First-principles data

Q: What does RPA@r²SCAN give for CdKRbO2 (space group I4mm, no. 107)?
A: The formation enthalpy is -1.24 eV atom⁻¹.

Q: What does DFT-r2SCAN give for CoPdB2 (space group Pmc21) (1 + 1 superlattice)?
A: The formation enthalpy is -0.04 eV atom⁻¹.

Q: What does DFT-r2SCAN give for AlWTa2 (space group P4/mmm, no. 123)?
A: The formation enthalpy is -0.15 eV atom⁻¹.

Q: What does DFT-r2SCAN give for AlAg (space group P21/m, no. 11)?
A: The formation enthalpy is -0.02 eV atom⁻¹.